Computed values

Compound  Space group  Case  Method  Remark  Result
tetragonal Ca2ZnN2  I4/mmm  Ca_i center  r2SCAN with HSE06 band edges  further charges may be stable  unpaired electrons (charge +2) 0.00; unpaired electrons (charge +1) 1; unpaired electrons (charge 0) 0.00
C4H6AgN3  I-42d  (100) surface, ending in 2 H over NH2 (out of C2NH2), 2 C, 2 C (out of C2NH2) and 2 H  r2SCAN+rVV10  -  filled surface states above valence top 0.45 eV; tensile surface stress averaged over directions 0.1 N/m
YMnRuSi2  I-4m2  (001) surface, ending in half a plane of Y over Si  DFT (r2SCAN)  -  outer atoms move out from slab middle (Y) -0.38 Å
rhombohedral Sr2RuIrO6(11-20)  R-3  terminated by 2 O over O  DFT (r2SCAN)  -  tensile surface stress averaged over directions 0.5 N/m
HfNiSn half-Heusler  -  Ge_Sn center, growth conditions most conducive to defect formation  r2SCAN with HSE06 band edges  -  formation energy with Fermi level at valence band top (charge 0) 0.22 eV
monoclinic ZrNbTe4  P2/m  -  r2SCAN+rVV10  -  exfoliation energy 24.0 meV/Å²; exfoliation energy 102 meV/atom; layer states at Fermi level 0.51 per eV per atom; layer work function 4.78 eV; layer thickness between outermost nuclei 3.64 Å
ilmenite-type ZnTiO3  -  O_i center  r2SCAN with HSE06 band edges  -  transition level above valence band (+2/+1) 0.57 eV; transition level below conduction band (+2/+1) 4.20 eV; transition level above valence band (+1/0) 1.11 eV; transition level below conduction band (+1/0) 3.66 eV; transition level above valence band (0/-2) 2.65 eV; transition level below conduction band (0/-2) 2.12 eV
orthorhombic GdNiIn2(010)  Cmcm  terminated by Gd over 2 In  DFT (r2SCAN)  -  surface energy 1.02 J/m2